## single gas-phase pair of neutral Se and La atoms, μ < 0 if La is δ−, lowest-energy electronic solution found
scalar-relativistic r2SCAN results
dipole moment (2.2 Å apart): 4.05 D

## gaseous IrCp(NCMe), name: (acetonitrile)(cyclopentadienyl)iridium
ωB97M-V without VV10//ωB97X-D3(BJ) results
dipole moment: 5.42 D